r²SCAN+SOC run on Ta3Ga2B2 (Immm) (remark: doubtful: the cell and its end members may not have kept one structure) finished: enthalpy of mixing ΔH_mix from the Immm end members Ta3B4 and Ta3Ga4 = 204.0 meV atom⁻¹